First-principles data

Calculations on orthorhombic Ba4Cu2Si21 (space group #40) with r2SCAN yield a shear modulus of 61 GPa and a Young's modulus (Y) of 146 GPa.
Calculations on triclinic CaGe7P10 (space group #1) with r2SCAN yield an average volume per atom of 22 A^3/atom.
Calculations on the (100) surface of Ag2HgSiSe2S2 (space group C2) with r2SCAN (remark: may be polar) yield a surface energy per unit area of 0.8 J/m^2.
As measured, OZn (P63mc) has a formation enthalpy of -350.5 kJ/mol, or -1.816 eV/atom (hexagonal, 298 K). Calculations on wurtzite OZn (space group #186) with r²SCANh yield a ΔE_f of -1.7 eV atom⁻¹.
In experiments on CoNi (fcc, Fm-3m), the shear modulus is 69.6 GPa and the Young's modulus is 183.4 GPa (tensile test). Calculations on rhombohedral CoNi (space group #166) with r2SCAN yield a shear modulus of 100 GPa and a Young's modulus (Y) of 261 GPa.
Calculations on the hexagonal B2Ni13Y3(0001) surface (space group #191) with r2SCAN (remark: on the Ni side of (0001), next to Ni) yield a H2 dissociation barrier relative to the adsorbed molecule at the r2SCAN level of 0.00 eV, a r2SCAN dissociative adsorption energy of H2 (adjacent fragments) of -1.13 eV and a transition-state (TS) energy for H2 splitting at the r2SCAN level of -0.28 eV.
Calculations on AgCd2GaS4 (space group Pmn21) with DD-RSH-CAM with spin-orbit coupling yield a calculated E_g^dir − E_g (DD-RSH-CAM) of 0.00 eV.
Calculations on tetragonal Ag2GeMgTe4 (space group #121) with HSE06 yield a calculated smallest direct gap of 0.77 eV and a calculated band gap including spin-orbit coupling of 0.54 eV.
Calculations on an isolated Os solute atom in hexagonal BIr2 (space group #194) with r2SCAN yield an Os solution energy E_sol of 0.33 eV, an enthalpy of solution of Os at saturation of 0.47 eV and a ΔV per Os atom of -0.4 Å³.
With r2SCAN, we obtain for the cubic CNi2Ta4(111) surface (space group #227) (no spin) a surface energy per unit area of 2.9 J/m^2.
With r²SCAN+rVV10, we obtain for rhombohedral Ge2I6Pb (space group #148) a shear modulus of 9 GPa and a Young's modulus (Y) of 23 GPa.
Calculations on trigonal Sb2Sn2Te5 (space group #164) with LDA yield a ΔE_f of -0.2 eV atom⁻¹.
Calculations on cubic InPd2Ti (space group #225) with r²SCAN+rVV10 yield an average volume per atom of 16 A^3/atom.
With r2SCAN, we obtain for tetragonal ordered Hf0.5Ti0.5Ru (space group #123) a shear modulus of 109 GPa and a Young's modulus (Y) of 280 GPa.
With r2SCAN, we obtain for hexagonal Cu3Si (space group #194) a mean E_vac for a set of vacancies of 0.69 eV.
With r2SCAN, we obtain for tetragonal SnTeTm2 (space group #141) a ΔE_f of -1.2 eV atom⁻¹.
Experimentally, Sb2O3 (Fd-3m) has a formation enthalpy of -336.8 kcal/mol for Sb4O6 (senarmontite, cubic). With HSE06, we obtain for Sb2O3 (space group Fd-3m) a ΔE_f of -1.3 eV atom⁻¹.
Experimentally, GaInO4Zn (phase not stated) has a band gap of 3.4 eV. Calculations on rhombohedral GaInO4Zn (space group #160) with HSE06+D3 yield a calculated E_gap of 3.1 eV.
With r2SCAN, we obtain for trigonal Ba4Ir2O9 (space group #150) a compression modulus of 87 GPa.
With the study of doping limits (r²SCAN, against HSE06's band edges), we obtain for rhombohedral Ca2Hf7O16 (space group #148) an E_F − E_V at the p-type doping limit of 1.54 eV and an n-type Fermi-level limit below E_C of 0.97 eV.
Calculations on cubic MnO6Sr2Zr (space group #225) with r²SCAN+U yield an average volume per atom of 12 A^3/atom.
With r2SCAN, we obtain for monoclinic Ba3O9Ru2Sr (space group #15) an average volume per atom of 16 A^3/atom.
With an optimally tuned hybrid (PBE-based), we obtain for SrCd2As2 (space group P-3m1) a tuned amount of Fock exchange in the short range of 23.8 % and a ⟨r²⟩ − ⟨r⟩² of the Wannier function used for tuning of 4.05 Å².
With G0W0 with the Wannier-Mott model (from r²SCAN), we obtain for orthorhombic Mo2Re2S8Zn (space group #44) (remark: with the binding by the Wannier-Mott model) a G0W0-BSE energy of the first direct exciton of 1.82 eV.